Calculated properties

B2 Cs1 O6 Ta1 (Pmn2₁, No. 31), Re_Ta, 1/4 substitution / r²SCAN+D3(BJ) / total magnetization of the cell: 2 Bohr magnetons / maximum site-projected spin moment: 1.012 Bohr magnetons
Mn2 Si1 Ta1 (110) (Fm3̄m, No. 225), 6.2 Å slab / HSE06 / total magnetic moment per atom: 0.92 μB/atom
Mg4 Pd1 Zn2 (0001) (R3̄m, No. 166), 21.6 Å slab / HSE06 (remark: doubtful: it includes the strain energy of another functional's geometry) / surface energy γ: 0.74 J m⁻²
Pt4Sn (I4/m), (100) surface, 9.4 Å film / HSE06 (remark: doubtful: it includes the strain energy of another functional's geometry) / surface energy γ: 1.56 J m⁻²
Al1 In2 P3 (P2₁, No. 4), neutral V_P (next to 3 Al and 1 In), supercell size: 24 atoms, reference: pure elements / LDA (remark: doubtful: it includes the strain energy of another functional's geometry) / formation energy: 3.61 eV
Pd2 Pt1 Se3 Te3 (112̄0) (P3m1, No. 156), 3.9 Å slab / r2SCAN / surface energy γ: 0.45 J m⁻²
Al3 Ir2 La1 (110) (Cmcm, No. 63), 6.2 Å slab / PBEsol / N(E) within ~0.2 eV of EF: 0.582 states/eV per atom
C1 Ge3 Si6 (112̄0) (R3m, No. 160), 3.7 Å slab / HSE06 / ionization energy: 5.45 eV